| crystal | case | theory | remark | result |
|---|---|---|---|---|
| methylated amorphous SiO2 (a model of SiOCH), with 2.8 Si-CH3 and 1.4 OH per nm² | reaction O-[C3H9Si]* + AlH3(NMe3) → O-AlH2(NMe3)* + [C3H9Si]H (AlH3(NMe3) = trihydrido(trimethylamine)aluminium) at a full inhibitor layer of (dimethylamino)trimethylsilane (bound by SiMe3(NMe2) + H* → SiC3H9* + C2H7N; 0.7 per nm²), 1.45 nm² cell | r²SCAN+rVV10 | an unconfirmed saddle; one patch of a glass that a learned potential made; the slab may have a lower form | Bader charge of the reacting O atom at the transition state -1.71 e; Bader charge of the reacting Si atom at the transition state 2.97 e; Bader charge of the reacting Al atom at the transition state 2.40 e; Bader charge of the reacting H atom at the transition state -0.78 e |
| amorphous HfO₂ film surface with an areal OH density of 6.7/nm² | reaction O-H* + HfCl4 → O-HfCl3* + HCl at a full inhibitor layer of butyl(dimethylamino)dimethylsilane (bound by SiMe2(nBu)(NMe2) + H* → SiC6H15* + C2H7N; 2.5 per nm²), lateral cell area: 1.19 nm² | r²SCAN+rVV10 | one patch of a glass that a learned potential made | Bader charge of the reacting O atom at the transition state -1.30 e; Bader charge of the reacting H atom at the transition state 0.41 e; Bader charge of the reacting Hf atom at the transition state 2.54 e; Bader charge of the reacting Cl atom at the transition state -0.46 e |